According to ωB97M-V//ωB97X-D3(BJ), gaseous SnF3Br (name: bromotrifluorotin) has an energy of the relaxed cation relative to the cation at the neutral geometry of -0.63 eV and an energy change of the anion on relaxation from the neutral geometry of -1.12 eV.